Crystal  Space group  Case  Method  Result  experiment
CaGa2O4  P21/m, no. 11  -  r2SCAN meta-GGA  density 5.11 g/cm^3; decomposition energy ΔEd (compound minus competing phases) 26 meV atom⁻¹; cohesive energy 5.17 eV atom⁻¹  -
Sc6V26C27  Pm-3m, no. 221  -  r2SCAN meta-GGA  density 5.32 g/cm^3; decomposition energy ΔEd (compound minus competing phases) 116 meV atom⁻¹; cohesive energy 6.50 eV atom⁻¹; total DOS at the Fermi energy 0.49 per eV per atom  -
CsAsSe2  C2/c, no. 15  -  r2SCAN meta-GGA  density 4.00 g/cm^3; decomposition energy ΔEd (compound minus competing phases) -7 meV atom⁻¹; cohesive energy 2.91 eV atom⁻¹  -
Pt2B  Pnnm  -  r2SCAN meta-GGA  density 16.95 g/cm^3; cohesive energy 6.14 eV atom⁻¹; total DOS at the Fermi energy 0.205 per eV per atom  -
InTaO3  Fd-3m  -  r2SCAN meta-GGA  density 7.71 g/cm^3; decomposition energy ΔEd (compound minus competing phases) 58 meV atom⁻¹; cohesive energy 6.21 eV atom⁻¹; total DOS at the Fermi energy 0.05 per eV per atom  -
LiBeVO4  I-4  -  r2SCAN+U  density 2.82 g/cm^3; decomposition energy ΔEd (compound minus competing phases) 12 meV atom⁻¹  -
Ta2As  P4/nmm, no. 129  -  r2SCAN meta-GGA  density 13.60 g/cm^3; decomposition energy ΔEd (compound minus competing phases) 75 meV atom⁻¹; cohesive energy 6.67 eV atom⁻¹; total DOS at the Fermi energy 0.45 per eV per atom  -
Mo2Te3Se  P21/m, no. 11  -  r2SCAN+rVV10  density 7.37 g/cm^3; decomposition energy ΔEd (compound minus competing phases) 15 meV atom⁻¹; cohesive energy 4.11 eV atom⁻¹  -
ScAl9N10  P3m1, no. 156  -  r2SCAN meta-GGA  density 3.35 g/cm^3; decomposition energy ΔEd (compound minus competing phases) 56 meV atom⁻¹; cohesive energy 5.84 eV atom⁻¹  -
AcTe3  Cmcm, no. 63  -  vdW-DF-cx  density 7.59 g/cm^3; decomposition energy ΔEd (compound minus competing phases) 0 meV atom⁻¹; total DOS at the Fermi energy 0.24 per eV per atom  -
Ba2Ca2Cu2Ga2O6SeS  Pmma, no. 51  -  r2SCAN meta-GGA  density 5.75 g/cm^3; decomposition energy ΔEd (compound minus competing phases) 78 meV atom⁻¹; cohesive energy 4.93 eV atom⁻¹  -
KCa2Ta3O10  P-1, no. 2  nonmagnetic calculation  r2SCAN meta-GGA  density 6.16 g/cm^3; cohesive energy 6.77 eV atom⁻¹  -
BaHf3Sb4  Fmmm, no. 69  -  r2SCAN+rVV10  density 8.90 g/cm^3; decomposition energy ΔEd (compound minus competing phases) 24 meV atom⁻¹; cohesive energy 4.95 eV atom⁻¹; total DOS at the Fermi energy 0.29 per eV per atom  -
Zn(OH)F  Cmc21, no. 36  -  r2SCAN meta-GGA  density 4.24 g/cm^3; decomposition energy ΔEd (compound minus competing phases) 39 meV atom⁻¹; cohesive energy 3.66 eV atom⁻¹  -
CsGaSe2  I-4m2, no. 119  -  r2SCAN meta-GGA  density 5.04 g/cm^3; cohesive energy 3.21 eV atom⁻¹  -
Cu14MgHg6In13BS35  P1, no. 1  -  r2SCANh  density 5.19 g/cm^3; decomposition energy ΔEd (compound minus competing phases) 28 meV atom⁻¹  -
Cu2HgGeTe2S2  Fmm2, no. 42  -  r2SCAN meta-GGA  density 6.19 g/cm^3; decomposition energy ΔEd (compound minus competing phases) 81 meV atom⁻¹; cohesive energy 3.03 eV atom⁻¹  -
Ni4Zn3Ge  C2/m, no. 12  -  r2SCAN meta-GGA  density 8.91 g/cm^3; decomposition energy ΔEd (compound minus competing phases) 17 meV atom⁻¹; cohesive energy 3.60 eV atom⁻¹; total DOS at the Fermi energy 0.57 per eV per atom  -
SrCeGd11Cu3O24  P1  -  r2SCAN meta-GGA  density 7.58 g/cm^3; decomposition energy ΔEd (compound minus competing phases) 51 meV atom⁻¹; cohesive energy 6.34 eV atom⁻¹  -
Hf4ReOs3  Im-3m, no. 229  -  r2SCAN meta-GGA  density 17.85 g/cm^3; decomposition energy ΔEd (compound minus competing phases) 2 meV atom⁻¹; cohesive energy 7.85 eV atom⁻¹; total DOS at the Fermi energy 0.31 per eV per atom  -
GaRhO3  P63/mmc, no. 194  -  r2SCAN meta-GGA  density 7.05 g/cm^3; decomposition energy ΔEd (compound minus competing phases) -12 meV atom⁻¹; cohesive energy 4.86 eV atom⁻¹  -
AgZn2AlSe4  I-42m, no. 121  -  r2SCAN meta-GGA  density 5.10 g/cm^3; decomposition energy ΔEd (compound minus competing phases) 10 meV atom⁻¹; cohesive energy 3.22 eV atom⁻¹  -
InTe  C2/m, no. 12  -  r2SCAN+rVV10  density 5.67 g/cm^3; decomposition energy ΔEd (compound minus competing phases) 6 meV atom⁻¹; cohesive energy 3.01 eV atom⁻¹  InTe (I4/mcm): density 6.29 g/cm³ (298 K)
In2Zr6C3Se6  P63/m, no. 176  -  r2SCAN meta-GGA  density 6.10 g/cm^3; decomposition energy ΔEd (compound minus competing phases) 72 meV atom⁻¹; cohesive energy 5.67 eV atom⁻¹; total DOS at the Fermi energy 0.20 per eV per atom  -
KBa7Bi3Se3  R3  -  r2SCAN+rVV10  density 5.73 g/cm^3; decomposition energy ΔEd (compound minus competing phases) 57 meV atom⁻¹; cohesive energy 3.88 eV atom⁻¹  -
double perovskite Ba2FeWO6  Fm-3m, no. 225  -  r2SCAN meta-GGA  density 7.65 g/cm^3; decomposition energy ΔEd (compound minus competing phases) -1 meV atom⁻¹; cohesive energy 6.04 eV atom⁻¹; total DOS at the Fermi energy 0.20 per eV per atom  -
NbAs  I41md, no. 109  -  r2SCAN meta-GGA  density 7.93 g/cm^3; decomposition energy ΔEd (compound minus competing phases) -110 meV atom⁻¹; cohesive energy 5.43 eV atom⁻¹; total DOS at the Fermi energy 0.06 per eV per atom  density 7.93 g/cm³ (tetragonal)
Pr3ErO6  R-3, no. 148  -  r2SCAN meta-GGA  density 6.76 g/cm^3; decomposition energy ΔEd (compound minus competing phases) -6 meV atom⁻¹  -
Hf7B10N2  P-6m2, no. 187  -  DFT (PBEsol)  density 12.00 g/cm^3; decomposition energy ΔEd (compound minus competing phases) 18 meV atom⁻¹; total DOS at the Fermi energy 0.14 per eV per atom  -
Li2Hg3Cd6GeTe4Se8  P222, no. 16  -  r2SCAN+rVV10  density 5.95 g/cm^3; decomposition energy ΔEd (compound minus competing phases) 48 meV atom⁻¹; cohesive energy 2.60 eV atom⁻¹  -
AcTaO4  I41/a, no. 88  -  r2SCAN meta-GGA  density 8.54 g/cm^3; cohesive energy 7.28 eV atom⁻¹  -
Sc3Zr4N8  C2/m  -  r2SCAN meta-GGA  density 5.43 g/cm^3; decomposition energy ΔEd (compound minus competing phases) 59 meV atom⁻¹; cohesive energy 6.81 eV atom⁻¹; total DOS at the Fermi energy 0.13 per eV per atom  -